When ZrVSe4 (C2/m) is calculated with HISS, the computed band gap is 0.00 eV.
We ran DFT-HSE06 on MgZn4S4Te (P1) and found that its computed band gap is 3.14 eV.
We ran DFT-PBEsol on Cu6 Ta1 Te8 V1 (#115) and found that its computed band gap is 0.63 eV.
We ran GW (G₀W₀@PBEsol) on Cl6 Ge1 K2 (#87) (+1.5% shear, axes [100] and [001]) and found that its computed band gap is 4.58 eV.
When LuSc2InN (P4/mmm) is calculated with WC, the computed band gap is 0.00 eV.
When Ag4 Pb1 S6 Si1 (#8) is calculated with MN15, the computed band gap is 2.26 eV.
When ordered Mg0.25Cd0.25Zn0.5S (#111) is calculated with DFT-HSE06, the computed band gap is 3.20 eV.
When Al1 In1 O3 (#36) is calculated with DD-r2SCANH, the computed band gap is 5.64 eV.